Simulation summary

At the HSE06-D3(BJ)//r²SCAN+rVV10 level, methoxo(methyl)bis(methylcyclopentadienyl)hafnium adsorbed on a full inhibitor layer of butanethiol (bound by BuSH + OH* → C4H9S* + H2O; 3.3 per nm²), less one molecule per cell, on a-HfO2 (6.7 OH/nm²) (in-plane cell area 1.19 nm²) (remark: not checked against measurements; one patch of a glass that a learned potential made) shows an adsorption energy of the intact molecule, negative when bound of -1.01 eV.